Computed values

Crystal	Space group	Functional	Calculated electronic band gap [eV]	observed
Li₄Se₄Ti	I-42m, no. 121	r2SCANh	3.0	-
BNaO₂	P2₁, no. 4	r2SCAN+rVV10	5.8	-
Ca2VO4	P42/ncm	HSE06	2.4	-
Eu₄PdPt₃	Pmm2, no. 25	r²SCAN	0.0	-
AuLuTe₂	P3m1, no. 156	HSE06	1.4	-
Br₂Cl₂Te₆	P-1, no. 2	HSE06	1.3	-
CrCsF₄	P-62m, no. 189	r²SCAN	2.8	-
Au₂BaS₄Sn	C222₁, no. 20	DD-r2SCANH with spin-orbit coupling	1.8	-
CuMn2Te4	Fd-3m	r²SCAN	0.0	-
Cr₃NaO₆	C2/c, no. 15	PBE	0.8	-
HgAl2Te4	I-4	HSE06	2.0	-
Br₂Hg	C2/m, no. 12	r2SCAN+rVV10	2.5	Br2Hg (Cmc21): band gap = 3.5 eV